{"compound": "AcCuAs2", "space_group": "Imm2", "system": "(130) surface", "method": "r²SCAN+rVV10", "γ_surf [J/m2]": 1.10}
{"compound": "Ti3TaIr2O", "space_group": "Fd-3m", "system": "(1 1 0) surface", "method": "r²SCAN", "γ_surf [J/m2]": 2.43}
{"compound": "SbC2N2F5", "space_group": "Cmcm", "system": "(1 3 1) surface", "method": "r²SCAN+rVV10", "γ_surf [J/m2]": 0.14}
{"compound": "CaPd9Hg2", "space_group": "I4/mmm", "system": "(1 1 8) surface", "method": "r²SCAN", "γ_surf [J/m2]": 1.25}
{"compound": "HfFeSi2", "space_group": "Pbam", "system": "(001) surface", "method": "r²SCAN", "γ_surf [J/m2]": 1.92}
{"compound": "Mg2ZrO4", "space_group": "P4122", "system": "(110) surface", "method": "r²SCAN", "γ_surf [J/m2]": 1.29}
{"compound": "K2ZnS2", "space_group": "Ibam", "system": "(010) surface", "method": "r²SCAN", "γ_surf [J/m2]": 0.23}
{"compound": "Y2AcS4", "space_group": "Cmcm", "system": "(023) surface", "method": "GGA-PBEsol", "γ_surf [J/m2]": 0.72}
{"compound": "LiCuSi2B12", "space_group": "Pc", "system": "(1 0 0) surface", "method": "r²SCAN", "remark": "may be polar", "γ_surf [J/m2]": 2.00}
{"compound": "Na3RhAu2Sn3", "space_group": "P-62m", "system": "(30-31) surface", "method": "r²SCAN", "γ_surf [J/m2]": 0.66}
{"compound": "Cu6GaGe", "space_group": "P4/mmm", "system": "(113) surface", "method": "r²SCAN", "γ_surf [J/m2]": 1.23}
{"compound": "Ga7Al7BiAs13", "space_group": "R3", "system": "(10-11) surface", "method": "r²SCAN", "remark": "may be polar", "γ_surf [J/m2]": 1.00}